DFT results

HSE06+D3(BJ)//r2SCAN+rVV10 gives Sn_6 adsorbed on TMS-functionalized α-cristobalite SiO2(101) (2.4 O-TMS and 2.4 OH groups per nm²) (lowest form found, unreacted with the surface) (remark: the same calculation in r2SCAN+rVV10 missed its lab check; may include a change of the surface itself; includes a change of depth between the clusters) an energy cost of dividing into two surface-bound clusters with 4 and 2 atoms of 3.46 eV.
r²SCAN gives a Zn atom (bonded to 3 O and 1 H; to 4 O without the defect; 1.71 Å from the defect) (the lower in shift of 2 such) at an O vacancy holding two H (charge 0; as two H on metals; the missing O was bonded to 1 Ga and 3 Zn; nearest metals Ga at 1.8 Å, Zn at 2.0 Å, Zn at 2.7 Å, Zn at 2.8 Å and Zn at 3.1 Å) in non-crystalline Ga-Zn oxide of metal composition Ga:Zn = 1:5 (remark: not checked against measurements; a learned potential made the glass; with the core hole its sign may differ) an initial-state Zn 1s core-level binding energy shift relative to the Zn average in the defect-free film of 0.15 eV and an initial-state zinc 1s core-electron binding energy minus that of the same atom without the defect of 0.55 eV.
r²SCAN gives an additional B atom in a-Ti35Si22N43 (in one cell, at the highest saddle of the easiest endless path, with nearby atoms N 1.44, Ti 2.14, Ti 2.23, Ti 2.30 Å away) (remark: a learned potential made the glass; no mode is imaginary here, as the unstable one also moves the host) a frequency of the lowest of three localized B vibrations with the host held fixed of 125 cm^-1, a median of the three boron vibration frequencies in the frozen-host approximation of 614 cm^-1 and a boron vibrational wavenumber in the fixed host (highest of three modes) of 872 cm^-1.
HISS gives Y-site Zn (Zn_Y) in cubic Y2O3 (on the Y site with 6 O neighbours at a mean 2.28 Å, net spin 0 μB at charge -1 and 1 μB at charge -2) (remark: it has rearranged away from the named sites; one charge is never the lowest (negative U); one vibration describes it poorly; such values missed their lab check) a dimensionless Huang–Rhys coupling constant S for the defect relaxing in charge state -1 from its charge -2 geometry of 83, an effective phonon energy at charge -1, -1/-2 configuration coordinate of 19 meV and an effective phonon energy at charge -2, -1/-2 configuration coordinate of 24 meV.
HSE gives H_i near the HfO2/GaAs(001) interface with Ga termination (2.5 Å into the GaAs from interface 2, the lower cation-terminated (001) face of GaAs against HfO2, bonded to 1 As at charge +1, bonded to 1 Ga at charge -1) (remark: one site in one model; a metastable level; this method missed its lab check; includes rebonding) a vertical CTL from q = 0 to q = +1 with respect to the GaAs VBM of 0.44 eV, a reorganisation energy released in charge state +1 after vertical charge transition from 0 of 0.77 eV and a 1D configuration coordinate offset ΔQ, charge states +1/0 of 15.9 amu^½ Å.
r2SCAN+rVV10//rev-vdW-DF2 gives HI adsorbed on Mo(110) with a precoverage of 2.9 (CH3)3CN nm⁻² (1.75 nm² cell) (remark: the same calculation in rev-vdW-DF2 missed its lab check on clean surfaces; an adsorbed state may be short-lived; the clean surface's cell may differ in width) a coverage-induced change in adsorption energy from the clean surface (positive if weaker) of 0.24 eV.
r2SCAN molecular dynamics gives the recoil ejection of ZnF from the surface of reconstructed amorphous InGaZnO4 with OH, plus 3.4 HF per nm² (kick along the outward normal to the group ZnF as a whole with ligands that it shared with its neighbours, which has 3 Zn-O and 1 F-Zn bonds to the surface and whose Zn lies 1.29 Å below the highest atom, 1.16 nm² cell at 0 K, one trajectory after a recoil of 8.927 eV, the departing fragment being the kicked atoms with any ligands that hung on them, less any that have broken away) (remark: may be off, as the trajectory didn't conserve energy well; a learned potential made the glass) a rise of the departing fragment at 11.8 fs of 0.53 Å, a rise of the departing fragment at 23.8 fs of 1.03 Å, a rise of the departing fragment at 35.8 fs of 1.50 Å, a rise of the departing fragment at 50.8 fs of 2.04 Å, a rise of the departing fragment at 67.3 fs of 2.53 Å and a rise of the departing fragment at 88.3 fs of 3.02 Å.
HSE06 + transition-state theory with r2SCAN prefactors gives vacant O site in amorphous In–Ga–Zn oxide (In:Ga:Zn = 1:4:1) (174-atom sample no. 5) (remark: a learned potential made the glass; not checked against measurements) a log10 of the diffusion pre-exponential factor D0 in cm²/s, charge state +2, 100 to 400 °C of -1.0.
HSE06-D3(BJ)//r2SCAN+rVV10 gives the reaction Zr(HCOO)2* + 2 F* → Zr vacancy + ZrF2(HCOO)2(g) at a top Zr atom (originally bonded to 6 F; already out on the surface, 6.4 Å from its lattice site) on F-covered monoclinic ZrO2(-111), 18.0 F atoms/nm² (in a rebuilt form of the surface, 1.33 nm² cell) (remark: not checked against measurements; includes a rearrangement of the surface; the surface has many rebuilt forms, and lower ones may exist; the surface is metastable, as it has a lower form) an etch product desorption energy of 3.58 eV.
r²SCAN predicts that an O atom (bonded to 2 In and 2 Ga; 3.31 Å from the defect) at interstitial H (charge +1; as a hydroxyl; nearest metals Ga at 2.4 Å, Ga at 2.6 Å, Ga at 2.6 Å, In at 2.6 Å and In at 2.9 Å) in amorphous In-Ga-Zn oxide (In:Ga:Zn = 3:2:1) (remark: such values missed their lab check; a learned potential made the glass) has an electric quadrupole coupling constant C_Q of the O-17 nucleus of 3.59 MHz and an EFG asymmetry parameter η of 0.41.
r²SCAN gives an additional He atom in a-W2N (in one cell, at the most stable site, with nearby atoms N 2.20, W 2.22, N 2.23, N 2.24, W 2.40, N 2.46, N 2.50, W 2.77 Å away) (remark: a learned potential made the glass) a frequency of the lowest of three localized He vibrations with the host held fixed of 369 cm^-1, a median of the three helium vibration frequencies in the frozen-host approximation of 440 cm^-1 and a helium vibrational wavenumber in the fixed host (highest of three modes) of 627 cm^-1.
r2SCAN-D4/SMD//B3LYP-D4 predicts that aqueous-phase Ge–O bond cleavage by H2O in the Ge(OH)3-OSiH3 model cluster for the oxide of SiGe (no further explicit waters, etchant at 1 mol/L, direct path with no adduct) (remark: this method missed its lab check) has a complexation free energy at 25 °C (reactant complex minus separated reactants) of 8.9 kJ mol⁻¹, a ΔG(TS) relative to separated reactants (Ge–O formation, Ge–O scission, H transfer, 25 °C) of 93.0 kJ mol⁻¹ and a relative free energy of the product complex (PC) at 25 °C, with the sum of the isolated reactants set to zero of 21.0 kJ mol⁻¹.
B2GP-PLYP-D3(BJ)//ωB97X-D3(BJ) predicts that the gas-phase ion-pair formation e⁻ + MnCp(CO)2(OH2) → MnCp(CO)(OH2)⁻ (as loosely held pieces) + CO⁺ + e⁻ (remark: not checked against measurements; the double hybrid and the other functionals disagree) has a minimum energy thermochemically required for the reaction at 0 K of 15.98 eV.
r2SCAN+rVV10//rev-vdW-DF2 gives the reaction SiH2Cl2* → SiHCl2* + H* on Ru/Si-terminated CsCl-type RuSi(110) precovered with 12.3 O per nm² (0.97 nm² cell) (remark: the same calculation in rev-vdW-DF2 missed its lab check on clean surfaces' barriers; the surface itself rearranges; the layer rearranges into a lower form than its reference; an adsorbed state may be short-lived; the layer has a lower arrangement that the search missed; the search may have missed a lower arrangement of the layer; may include a further rebuilding of the surface; no saddle, and the path may rise further; the top lies below the separated reactants or products) a proposed-path E_max relative to infinitely separated product adsorbates of -0.01 eV.
rev-vdW-DF2 gives surface reaction Ni(CH3N(CH3)CH2CHN(CH3)CH3)Cl2* = NiCl2* + CH3N(CH3)CH2CHN(CH3)CH3* at Ni(111) (remark: the barrier may be far too high, as the path may not begin at the reactant's lowest pose) a Ni–N distance in the transition state, breaking bond of 3.06 Å, a magnitude of the TS imaginary frequency with the slab atoms held fixed of 60 cm^-1, a net atomic Bader charges summed over the adsorbate in the transition state of -0.65 e and a zero-point vibrational energy correction to the forward reaction barrier of -0.06 eV.
r2SCAN ΔSCF on r2SCAN+rVV10 geometries gives a Cl atom (bonded to Ta) of intact adsorbed TaCl5 on bare TiN(100) (coverage 0.86 per nm²) (remark: not checked against measurements) an initial-state part of the Cl 2p3/2 shift (relative to Cl bonded to Ta in gaseous TaCl5, a mean over 5 such atoms, after adding the adsorbate-free surface's work function) of -3.51 eV.
optB88-vdW on rev-vdW-DF2 geometries predicts that an ordered monolayer of the phosphonic acid C10H6F17O3P (R-PO(OH)2 → RPO3H* + ½ H2, R = 1H,1H,2H,2H-perfluorodecyl) on bare Ir(111) (3.14 molecules per nm², 2 per cell) (remark: this kind of calculation missed its lab check; such changes were mostly too negative; noisy by about 0.05 eV) has a work function change upon coating of -0.28 eV.
PBEsol ΔSCF on r2SCAN+rVV10 geometries gives a surface Zr atom (bonded to 6 O, and to O of the adsorbate; 1.3 Å below the adsorbate-free surface's top heavy atom) beside intact adsorbed CF3COOH on bare monoclinic ZrO2(-111) (coverage 0.75 per nm²) (remark: its lab check passed, but had no case like this; its calibration, in a metal, may not carry over; at best metastable, as a reacted form is lower; a bond of the surface opens; less sure for a transition metal in a compound) a Zr 3d5/2 binding energy (referenced to the vacuum level of the adsorbate-free surface, calibrated to one measured line) of 186.54 eV.
HSE06 on r2SCAN geometries predicts that an O atom (bonded to 3 In; 3.05 Å from the defect) at an O vacancy (charge 0; the missing O was bonded to 3 In; nearest metals In at 1.8 Å, In at 2.0 Å, In at 2.6 Å, In at 3.5 Å and In at 3.8 Å) in amorphous In2O3 (a-In2O3) (remark: such values missed their lab check; a learned potential made the glass; the structure isn't a minimum in HSE06) has an electric quadrupole coupling constant C_Q of the O-17 nucleus of 6.01 MHz.
r2SCAN+rVV10 with HSE06 band edges predicts that interstitial Ru in Al2SbAs (P-4m2) (an ordered alloy) (remark: a lower state may be missing; such peaks were too low in GaN) has an emission peak energy for radiative hole capture in charge state 0 of 0.74 eV.
LAK on r2SCAN geometries predicts that an O atom (bonded to 2 In, 1 Ga and 1 Zn; 3.88 Å from the defect) at interstitial H (charge +1; as a hydroxyl; nearest metals Zn at 2.3 Å, Ga at 2.3 Å, Zn at 2.8 Å, Ga at 2.9 Å and Ga at 3.0 Å) in amorphous In-Ga-Zn oxide (In:Ga:Zn = 1:3:2) (remark: such values missed their lab check; a learned potential made the glass; includes a lasting rearrangement of the glass) has an electric quadrupole coupling constant C_Q of the O-17 nucleus of -2.50 MHz.
r2SCAN+rVV10 predicts that a single N adatom on bare NiAl(110) has a closest Ni separation at the energetically most favourable adsorption site of 1.86 Å, a Δz from the clean surface's topmost atom, at the most stable binding site of 0.26 Å, a Bader charge at the most stable site of -2.02 e and an unsigned Hirshfeld spin moment of the adatom in its ground-state adsorption site of 0.00 Bohr magnetons.
RPBE//r2SCAN+rVV10 predicts that the reaction GaCl3(g) → GaCl2* + Cl* (dissociative adsorption; GaCl2 goes to the As atom and Cl to the Al atom) at two bonded surface atoms (bare Al and bare As) on clean (110) surface of AlAs (1.36 nm² cell) (remark: r2SCAN+rVV10 missed its lab check on barriers; other bonds change too; the saddle may be that of another motion) has an activation barrier for the reverse reaction of 0.19 eV.
optB88-vdW//rev-vdW-DF2 predicts that CF3CHCHC(CF3)O(ads) → CF3CCHC(CF3)O(ads) + H(ads) on Al/Cu-terminated θ-CuAl2(101) (remark: the same calculation in rev-vdW-DF2 missed its lab check) has a transition-state energy referenced to the vapour-phase reactant of -1.04 eV.
GGA-PBEsol predicts that the band of the antisymmetric deformation of SiH3 bonded to Si (2 modes per cell) at the reacting site after the step Si2H6(g) → Si2H5* + H* (at two bonded surface atoms (bare Si and bare Ge)) on otherwise H-terminated Si(110) (1.3 nm² cell) (remark: not checked against measurements; the product may have lower forms) has a surface-normal component of the infrared intensity per cell of 41 km/mol.
r2SCAN with a full core hole gives an O atom (of a hydroxyl; neighbours Ga at 1.90 Å (which has 4 O), Zn at 2.11 Å (5 O), Zn at 2.14 Å (5 O); H at 1.000 Å; 1.0 Å from the defect) at interstitial H (charge +1; as a hydroxyl; nearest metals Ga at 2.3 Å, Zn at 2.4 Å, Ga at 2.5 Å, Ga at 2.5 Å and Zn at 2.6 Å) in non-crystalline Ga-Zn oxide of metal composition Ga:Zn = 2:1 (1 eV broadening, energy scale calibrated to ZnO's measured peak) (remark: not checked against measurements; a learned potential made the glass) an O K-edge absorption cross section at the 1st of 2 peaks of 1.08 Mb and an O K-edge XANES peak height (absolute cross section, 2nd of 2 peaks) of 1.70 Mb.
ωB97X-D3(BJ) predicts that RhF6 + HCl → RhClF5 + HF (gas-phase protonolysis) has a length of the reacting Rh–F bond in the first reactant of 1.81 Å, a Mayer bond order of the first reactant's reacting rhodium–fluorine bond of 0.90, a q_Hirshfeld(Rh) in the first reactant of 1.05 e, a separation between the H and Cl atoms of the second reactant's reacting bond of 1.28 Å and a Mayer bond order of the second reactant's reacting hydrogen–chlorine bond of 0.99.
transition-state theory with Eckart tunneling on PW6B95-D3(BJ)//ωB97X-D3(BJ) gives the gas-phase ligand exchange Ir(cod)Cp + AlH3 → IrH(cod) + AlH2Cp (cod: 1,5-cyclooctadiene) (remark: not checked against measurements; in ωB97M-V at 300 °C it's limited by the products' separation, so only an upper bound; one step's saddle wasn't found in DFT) a base-10 logarithm of the limiting high-pressure rate constant k∞ in cm³ molecule⁻¹ s⁻¹ at 100 °C of -26.1, a base-10 logarithm of the limiting high-pressure rate constant k∞ in cm³ molecule⁻¹ s⁻¹ at 200 °C of -22.0, a base-10 logarithm of the limiting high-pressure rate constant k∞ in cm³ molecule⁻¹ s⁻¹ at 300 °C of -19.3 and a base-10 logarithm of the limiting high-pressure rate constant k∞ in cm³ molecule⁻¹ s⁻¹ at 400 °C of -17.4.
HISS gives Mg-site Ni (Ni_Mg) in rock-salt MgO (net spin 0 μB at charge +2 and 1 μB at charge +1) (remark: a lower electronic state was found; such values missed their lab check) a vertical emission energy for recombination of a conduction band electron with the defect in charge state +2 of 5.42 eV and a vertical hole photoionization energy of the defect in charge state +2 of 2.39 eV.
HSE06 on r2SCAN geometries gives the metal atom (of those within 4 Å) whose 1s level changes most at interstitial H (charge +1) in non-crystalline In–Ga–Zn oxide with [In]:[Ga]:[Zn] = 2:3:1 (remark: such values missed their lab check, which had only other elements; a learned potential made the glass; some sites aren't minima in HSE06; some sites include a lasting rearrangement of the glass) an absolute value of C_Q(¹¹⁵In), averaged over 12 In-occupied sites of 231 MHz, a magnitude of the ¹¹⁵In NQCC C_Q, lowest of 12 In-occupied sites of 89 MHz, a ¹¹⁵In nuclear quadrupole coupling constant C_Q (absolute value, maximum over 12 indium sites) of 524 MHz, a SD (1σ) of abs(C_Q) for ¹¹⁵In over 12 In sites of 122 MHz, a ¹¹⁵In C_Q magnitude (mean of the 3 sites with 5 O neighbors) of 381 MHz and a ¹¹⁵In C_Q magnitude (mean of the 8 sites with 6 O neighbors) of 174 MHz.
LAK on r2SCAN geometries gives a Zn atom (bonded to 4 O; 2.75 Å from the defect) at an O vacancy holding one H (charge +1; as H on metal; the missing O was bonded to 1 In and 2 Ga; nearest metals Ga at 1.8 Å, In at 2.3 Å, Zn at 2.8 Å, Zn at 2.8 Å and Zn at 3.1 Å) in non-crystalline In–Ga–Zn oxide with [In]:[Ga]:[Zn] = 1:2:1 (remark: such values missed their lab check; a learned potential made the glass) a ⁶⁷Zn quadrupolar coupling constant C_Q of 13.0 MHz.
r²SCAN predicts that an In atom (bonded to 5 O; to 6 O without the defect; 2.62 Å from the defect) at an O vacancy (charge 0; the missing O was bonded to 1 In and 2 Ga; nearest metals Ga at 1.1 Å, Ga at 1.7 Å, In at 2.6 Å, In at 3.0 Å and Zn at 3.3 Å) in amorphous In-Ga-Zn oxide (In:Ga:Zn = 2:1:1) (remark: such values missed their lab check, which had only other elements; a learned potential made the glass) has a nuclear quadrupole interaction constant C_Q(¹¹⁵In) of -276 MHz and an EFG asymmetry parameter η of 0.72.